First-principles data

With r²SCAN, we obtain for Ta substituting for Hf near the a-HfO2/a-SiO2 interface (0.1 Å from interface 2 in a-HfO2, coordinated by 7 O) (remark: one site in one model; shallow levels aren't counted; includes a wider rearrangement of the stack) a stable charge state at the VBM of amorphous HfO2 of 1 e and a thermodynamically stable charge state for E_F at the a-HfO2 CBM of -3 e.

Calculations on interstitial O near the interface of amorphous HfO2 on amorphous Al2O3 (5.8 Å into the amorphous HfO2 from interface 1, bonded to 3 Hf + 1 O at charge +2, bonded to 4 Hf at charge -2) with HSE06 (remark: one site in one model; shallow levels aren't counted; includes a wider rearrangement of the stack; the defect moves or rebonds away from this site; its depth differs with its charge) yield a stable charge state at the VBM of amorphous HfO2 of 2 e and a thermodynamically stable charge state for E_F at the a-HfO2 CBM of -2 e.